DFT results

An H atom (neighbours In at 1.69 Å (which has 4 O); nearest O at 2.42 and 2.87 Å) at an O vacancy holding two H (charge 0; as two H on metals; the missing O was bonded to 1 In, 1 Ga and 1 Zn; nearest metals Zn at 2.6 Å, In at 2.6 Å, Ga at 2.7 Å, Zn at 2.9 Å and Zn at 3.2 Å) in low-density non-crystalline InGaZnO4 (mass density 5.53 g/cm³) was studied in LAK on r²SCAN geometries (remark: such values missed their lab check, which had only other elements; a learned potential made the glass), where its nuclear quadrupole coupling constant C_Q of ²H equals 0.072 MHz and its asymmetry η_Q of the quadrupole coupling tensor equals 0.07.